Simulation summary

P-3m1 Ta2C(10-10) on P41212 TeO2(101) by r2SCAN+rVV10 (remark: this method failed a lab check: work of separation) → work of separation per unit area 4.77 J/m²
tetragonal ZrO₂(100) on a tetragonal HfO₂(100) substrate, lattice match 3 by r2SCAN+rVV10 → work of separation per unit area 3.58 J/m², d_min (film–substrate) 2.07 Å, interface dipole -0.241 eV
Mg(0001) on a PtGe₂(110) substrate by r2SCAN+rVV10 → work of separation per unit area 1.50 J/m², d_min (film–substrate) 2.63 Å, contact potential V_c -0.588 eV
TiC(100) on an AlSb(100) substrate by r2SCAN+rVV10 (remark: this method failed a lab check: work of separation) → work of separation per unit area 1.23 J/m²
F-43m AlAs(110) on F-43m InP(110) by r2SCAN+rVV10 → work of separation per unit area 1.85 J/m², d_min (film–substrate) 2.37 Å, interface dipole 0.0896 eV
CoAl(110) on a GaF₃(101̄4) substrate by r2SCAN+rVV10 (remark: this method failed a lab check: work of separation) → work of separation per unit area 1.59 J/m²
hexagonal CdSe(112̄0) on a GeAsSe(001) substrate by r2SCAN+rVV10 → work of separation per unit area 0.221 J/m², d_min (film–substrate) 3.52 Å, interface dipole 0.0457 eV
Hf₃Al₃C₅(0001) on a BeTe(110) substrate by r2SCAN+rVV10 (remark: this method failed a lab check: work of separation) → work of separation per unit area 1.25 J/m²
R-3c CaCO3(10-14) on P42/mbc SeO2(100) by r2SCAN+rVV10 → work of separation per unit area 0.410 J/m², d_min (film–substrate) 2.30 Å, interface dipole -0.297 eV
PtCoO₂(0001) on a TiSi₂(010) (Fddd) substrate by r2SCAN+rVV10 → work of separation per unit area 6.22 J/m², d_min (film–substrate) 2.26 Å, contact potential V_c 0.708 eV
GeS(001) on an InSe(0001) (P6₃/mmc) substrate by r2SCAN+rVV10 → work of separation per unit area 0.192 J/m², d_min (film–substrate) 3.34 Å, interface dipole 0.0551 eV
TiN(100) on a PrB₆(111) substrate by r2SCAN+rVV10 → work of separation per unit area 1.14 J/m², d_min (film–substrate) 1.61 Å, contact potential V_c -1.23 eV
TaN(112̄0) (P6̄m2) on a hexagonal GaN(112̄0) substrate by r2SCAN+rVV10 (remark: this method failed a lab check: work of separation) → work of separation per unit area 2.79 J/m²
Al(111) in contact with rutile-structured MgF₂(101) by r2SCAN+rVV10 (remark: this method failed a lab check: a work of adhesion's change between two substrates) → interface separation energy 0.330 J/m², work of adhesion (capped at twice the metal surface energy) 0.333 J/m², wetting angle 133 °
SrY₂O₄(001) on a SiGe(110) substrate by r2SCAN+rVV10 → work of separation per unit area 1.48 J/m², d_min (film–substrate) 1.71 Å, interface dipole -2.23 eV
monoclinic HfO₂(101̄) on a hexagonal BN(0001) substrate by r2SCAN+rVV10 → work of separation per unit area 0.445 J/m², d_min (film–substrate) 1.54 Å, interface dipole -0.0909 eV
AlP(110) on a Bi₄Ge₃O₁₂(110) substrate by r2SCAN+rVV10 → work of separation per unit area 1.47 J/m², d_min (film–substrate) 1.77 Å, interface dipole 0.358 eV
P4/nmm BiOBr(001) on P63/mmc WS2(0001) by r2SCAN+rVV10 → work of separation per unit area 0.267 J/m², d_min (film–substrate) 3.56 Å, interface dipole 0.00674 eV
Pmn21 Ag3PS4(100) on Ibam Ba2ZnAs2(010) by r2SCAN+rVV10 → work of separation per unit area 0.962 J/m², d_min (film–substrate) 2.46 Å, interface dipole 1.28 eV
tetragonal GeO₂(101) on a SrAu₂O₄(110) substrate by r2SCAN+rVV10 → work of separation per unit area 2.06 J/m², d_min (film–substrate) 1.82 Å, interface dipole 1.72 eV
δ-NbN(100) on a NdHg(100) substrate by r2SCAN+rVV10 → work of separation per unit area 2.08 J/m², d_min (film–substrate) 2.45 Å, contact potential V_c 0.157 eV
PtCoO₂(0001) on a LaSn₃(100) substrate by r2SCAN+rVV10 → work of separation per unit area 4.54 J/m², d_min (film–substrate) 2.53 Å, contact potential V_c 0.709 eV
CaF₂(110) on a Cu₂CdSnS₄(001) substrate by r2SCAN+rVV10 → work of separation per unit area 0.412 J/m², d_min (film–substrate) 2.21 Å, interface dipole -0.957 eV
ZrSi₂(021) on a cubic ZnS(110) substrate by r2SCAN+rVV10 (remark: this method failed a lab check: work of separation) → work of separation per unit area 1.12 J/m²